## Na3NiF6 (P2_1/c, #14)
r²SCAN results
bulk elastic modulus: 55 GPa

## Pt4Si (Cmmm, #65)
r²SCAN results
bulk elastic modulus: 238 GPa

## HfTaMn (I4mm, #107)
r²SCAN results
bulk elastic modulus: 180 GPa

## K2PdS2 (Immm, #71)
r2SCAN+rVV10 results
bulk elastic modulus: 41 GPa

## GdBiCr2O8 (I-4m2, #119)
r2SCAN+rVV10 results
bulk elastic modulus: 131 GPa

## K4Hf5O12 (P-3m1, #164)
r2SCAN+rVV10 results
bulk elastic modulus: 150 GPa

## Al31VO48 (R3, #146)
r²SCAN results
bulk elastic modulus: 255 GPa

## B19 MoPt
r2SCAN+rVV10 results
bulk elastic modulus: 306 GPa

## Ti3MoIr (I4mm, #107)
r²SCAN results
bulk elastic modulus: 178 GPa

## Rh2CuZn3 (Cmmm, #65)
r2SCAN+rVV10 results
bulk elastic modulus: 179 GPa

## Co4AlGe3 (R3)
r²SCAN results
bulk elastic modulus: 177 GPa

## Hf5Se4 (I4/m, #87)
r²SCAN results
bulk elastic modulus: 95 GPa

## Sc5SbSe4 (R-3m)
r²SCAN results
bulk elastic modulus: 83 GPa

## KBiSe2 (R-3m)
r²SCAN results
bulk elastic modulus: 36 GPa

## Sr2NbO4 (I4/mmm)
r²SCAN results
bulk elastic modulus: 141 GPa

## Pt5Se8 (F-43m, #216)
r²SCAN results
bulk elastic modulus: 80 GPa